an optimally tuned hybrid (PBE-based, with a spin-orbit correction) gives As1 Br12 Ga4 Rb3 in I23 a min. direct gap minus E_g (optimally tuned hybrid DFT) of 0.00 eV.
an optimally tuned hybrid (PBE-based, with a spin-orbit correction) gives Ba4 Br6 O2 in P6_3mc a min. direct gap minus E_g (optimally tuned hybrid DFT) of 0.00 eV.
an optimally tuned hybrid (PBE-based, with a spin-orbit correction) gives In3 Lu1 O8 Sr2 in Pmn2_1 a min. direct gap minus E_g (optimally tuned hybrid DFT) of 0.11 eV.
an optimally tuned hybrid (PBE-based, with a spin-orbit correction) gives Tl2BaS2 in R-3m a min. direct gap minus E_g (optimally tuned hybrid DFT) of 0.00 eV.
an optimally tuned hybrid (PBE-based, with a spin-orbit correction) gives B1 In3 O6 in R3 a min. direct gap minus E_g (optimally tuned hybrid DFT) of 0.00 eV.
an optimally tuned hybrid (PBE-based, with a spin-orbit correction) predicts that Cl1 Cs1 H1 I1 in P4/mbm has a min. direct gap minus E_g (optimally tuned hybrid DFT) of 0.00 eV.
an optimally tuned hybrid (PBE-based, with a spin-orbit correction) gives chalcopyrite silver aluminum selenide a min. direct gap minus E_g (optimally tuned hybrid DFT) of 0.00 eV.
an optimally tuned hybrid (PBE-based, with a spin-orbit correction) predicts that AcOI (actinium oxyiodide) in P4/nmm has a min. direct gap minus E_g (optimally tuned hybrid DFT) of 0.00 eV.
an optimally tuned hybrid (PBE-based, with a spin-orbit correction) gives Li5 O6 Re1 in C2/m a min. direct gap minus E_g (optimally tuned hybrid DFT) of 0.09 eV.
an optimally tuned hybrid (PBE-based, with a spin-orbit correction) gives Be2 Pd1 S3 in P4_2/mmc a min. direct gap minus E_g (optimally tuned hybrid DFT) of 0.00 eV.
an optimally tuned hybrid (PBE-based, with a spin-orbit correction) gives Ge2 H3 Na1 O1 in P-3m1 a min. direct gap minus E_g (optimally tuned hybrid DFT) of 0.00 eV.
an optimally tuned hybrid (PBE-based, with a spin-orbit correction) predicts that Bi1 Ca1 K1 in Pnma has a min. direct gap minus E_g (optimally tuned hybrid DFT) of 0.00 eV.
an optimally tuned hybrid (PBE-based, with a spin-orbit correction) gives Na3 Rb1 S4 Ti1 in R3m a min. direct gap minus E_g (optimally tuned hybrid DFT) of 0.08 eV.
an optimally tuned hybrid (PBE-based, with a spin-orbit correction) gives Cs3Bi2Cl9 (cesium nonachlorodibismuthate) in P-3m1 a min. direct gap minus E_g (optimally tuned hybrid DFT) of 0.16 eV.
an optimally tuned hybrid (PBE-based, with a spin-orbit correction) predicts that Tl2Cr2O7 (thallium dichromate) in C2/c has a min. direct gap minus E_g (optimally tuned hybrid DFT) of 0.02 eV.
an optimally tuned hybrid (PBE-based, with a spin-orbit correction) gives Mg1 O6 Si2 Zn1 in C2/c a min. direct gap minus E_g (optimally tuned hybrid DFT) of 0.28 eV.